Calculations on the neutral V_Ti defect in Ti33Ge2Si13 (I422, #97) with r²SCAN yield a change in total cell magnetization due to one vacancy of 0.00 Bohr magnetons.
Calculations on a neutral N vacancy in Ca(N3)2 (Fddd) with r²SCAN yield a change in total cell magnetization due to one vacancy of 1 Bohr magnetons.
Calculations on the neutral V_O defect in Ca6Sc15Th2HfO32 (Pm, #6) with r²SCAN yield a change in total cell magnetization due to one vacancy of 0.00 Bohr magnetons.
Calculations on the neutral V_Se defect in MgMo3Se4 (P-1, #2) with r²SCAN yield a change in total cell magnetization due to one vacancy of 0.00 Bohr magnetons.